{"compound": "baddeleyite (ZrO2)", "system": "Mn incorporated on the Zr sublattice, charge 0, spin 3/2, about C1 symmetry, nucleus: Zr with 7 O at 2.04 to 2.26 Å, 3.12 Å from the atom with the most spin", "method": "PBEsol on HSE06 geometries", "remark": "not checked against measurements", "⁹¹Zr quadrupole coupling constant C_Q [MHz]": -19.5}